formula, space group, case, functional, remark, result
hexagonal gallium nitride, -, "aluminum-nitrogen pair (Al(Ga)–N(i)), charge +1, spin 1, about Cs symmetry, nucleus: Al with 4 N at 1.85 to 1.90 Å, part of the defect, 2.69 Å from the atom with the most spin", DD-PBE0 on HSE06 geometries, the isotropic part lacks core polarization, ²⁷Al Fermi contact coupling A_iso 27.6 MHz; ²⁷Al anisotropic hyperfine constant b (A∥ = a + 2b) 4.30 MHz
formation of SiF4 and SiH3(NHSiH3) from HF and SiF3(N(SiH3)2) in an aqueous medium, -, "un-ionized molecules at 1 M in pure water, without explicit solvation", ωB97M-V/SMD//B3LYP-D4, checked against only a few measurements; the continuum hydrates HF too weakly, reaction free energy at 25 °C -50.0 kJ mol⁻¹; electronic reaction energy -40.1 kJ mol⁻¹
Ru adatom on free-standing 1H-phase MoS2 monolayer under 2% biaxial tension with a top-face and a bottom-face S vacancy placed as close as possible, -, "adatom binding site, substrate supercell of 79 atoms", r2SCAN+rVV10, -, E_HOMO − E_vac (atom side) -5.43 eV; lowest unoccupied level relative to vacuum on the atom side -4.75 eV
rutile TiO2, P42/mnm, "interstitial H next to interstitial H, charge 0, spin 1, about C1 symmetry, nucleus: O with 3 Ti at 1.88 to 2.03 Å, 2.03 Å from the atom with the most spin", hybrid DFT (HSE06), -, ¹⁷O A-tensor eigenvalue of smallest magnitude 0.35 MHz; intermediate-magnitude principal value of the ¹⁷O hyperfine tensor 3.94 MHz; ¹⁷O HFC principal value Aii (greatest in magnitude) 4.97 MHz; core-polarisation term of the isotropic ¹⁷O HFCC -0.62 MHz
gas-phase ion-pair formation e⁻ + BeMe → Be⁺ + CH3⁻ + e⁻, -, -, PBE0-D3(BJ)//ωB97X-D3(BJ), not checked against measurements, reaction threshold energy from thermochemistry at 0 K 11.42 eV
clean C54-TiSi2(001), -, "surface Ti atom (bonded to 8 Si, and to N of the adsorbate; level with the adsorbate-free surface's top heavy atom) beside intact adsorbed NH3, at a coverage of 0.64/nm²", PBEsol ΔSCF on r2SCAN+rVV10 geometries, "its lab check passed, but had no case like this; the thin slab distorts; the surface is metastable, as it has a lower form; its calibration, in a metal, may not carry over", Ti 2p3/2 XPS peak position on a Fermi-referenced binding-energy scale calibrated with one measured line 453.96 eV
the reaction COOH* → CO* + OH* on Si-terminated NbSi2(10-12), -, -, r2SCAN+rVV10//rev-vdW-DF2, not checked against measurements, ΔE_rxn (species adsorbed separately) -1.17 eV
"Si2H6 adsorbed on Si(100)-(2×1) with one OH and one H per dimer, all OH on the same side of the row", -, "undissociated, 0.85 molecules/nm²", ωB97M-V//r2SCAN+rVV10, "not checked against measurements; at best metastable, as a reacted form is lower in r2SCAN+rVV10", "adsorption energy, defined as E(adsorbate/surface) − E(surface) − E(free adsorbate) -0.52 eV"